Computed values

Formula  Symmetry  observed  Functional  Remark  Formation energy [eV/atom]
Fe₄Co₈InGa₃ intermetallic  #221  -  r2SCAN meta-GGA  -  -0.19
Li₂SiS₃  #9  -  HSE06 hybrid DFT  -  -1.15
VNi₃ intermetallic  #59  -  SOGGA  -  -0.27
MnSr₂TeO₆  #87  -  r2SCAN meta-GGA  not the ground state  -2.33
rutile PbO₂  -  formation enthalpy = -277.4 kJ/mol (plattnerite, 298.15 K)  HSE06 hybrid DFT  doubtful: it includes the strain energy of another functional's geometry  -0.80
Ti₃V₂N₄ (titanium vanadium nitride)  #12  -  PET-OMat-S (machine-learned potential)  -  -1.46
W₃NbS₇Se  #8  -  r2SCAN+D3(BJ)  -  -1.01
Hf₄ZrSnN₈ (hafnium zirconium tin nitride)  #38  -  HSE06 hybrid DFT  -  -1.40
Ba₂IrPdIn₄ intermetallic  #38  -  HSE06 hybrid DFT  doubtful: it includes the strain energy of another functional's geometry  -0.59
Rh₂ZnGe (rhodium zinc germanide)  #123  -  r2SCAN+D3(BJ)-ATM  -  -0.50
ZrHfSSe₃  #8  -  SCAN  doubtful: it includes the strain energy of another functional's geometry  -1.58
NbMoS2Se2  Imm2  -  optB88-vdW  doubtful: it includes the strain energy of another functional's geometry  -0.94
Ga₂Li₂Se₃S  #5  -  r2SCAN meta-GGA  -  -1.10
Ag₃Te₂ (silver telluride)  #113  -  MS-B86bl  doubtful: it includes the strain energy of another functional's geometry  -0.06
W₆PdIr intermetallic  #200  -  r2SCAN meta-GGA  -  0.12
K₄CuAgSbBi  #8  -  N12  -  -0.19